First-principles data

Crystal  Space group  System  Functional  Remark  Result
Bi2 Ni1 O6  P42/mnm  temperature: 300  Boltzmann equation in the hybrid HSE06  without scattering by spins  average κ_L at 300 K (HSE06, BTE) 12.45 W m⁻¹ K⁻¹; κ_L along the lowest-κ direction at 300 K (HSE06, BTE) 11.99 W m⁻¹ K⁻¹; HSE06 Boltzmann-transport lattice thermal conductivity anisotropy (highest/lowest direction) at 300 K 1.12
Dy4 Ga1 S2  Cmcm  -  isotropic Eliashberg theory in r2SCAN  -  superconducting critical temperature T_c from the isotropic Eliashberg equations 0.4 K